| compound | space group | case | theory | result |
|---|---|---|---|---|
| InPd2Mg | Fm-3m, no. 225 | - | PBEsol | lowest optical phonon at the zone centre (negative if imaginary) 109.0 cm⁻¹ |
| BiInNa2Cl6 | R3, no. 146 | - | SevenNet-l3i5 (machine-learned potential) | lowest optical phonon at the zone centre (negative if imaginary) 37.89 cm⁻¹ |
| Lu2O2Te | P-3m1, no. 164 | +0.5% biaxial strain in the (10-10) plane | PET-OMat-S (machine-learned potential) | lowest optical phonon at the zone centre (negative if imaginary) 96.02 cm⁻¹ |
| Na6K3As2P | Immm, no. 71 | +3% biaxial strain in the (010) plane | r²SCAN | lowest optical phonon at the zone centre (negative if imaginary) 37.99 cm⁻¹ |
| Au2InAlS2Se2 | C2 | - | HSE06 | lowest optical phonon at the zone centre (negative if imaginary) 29.73 cm⁻¹ |
| TlBaO6I | P312, no. 149 | - | HSE06 | lowest optical phonon at the zone centre (negative if imaginary) 70.66 cm⁻¹ |
| LuLiS2 | P-3m1, no. 164 | - | PBEsol | lowest optical phonon at the zone centre (negative if imaginary) 126.7 cm⁻¹; mean electronic relative permittivity 6.442; long-wavelength refractive index (mean over directions) 2.538; birefringence (extraordinary less ordinary index) -0.293 |
| TiF2 | R3m, no. 160 | - | HSE06+D3 | lowest optical phonon at the zone centre (negative if imaginary) 316.8 cm⁻¹ |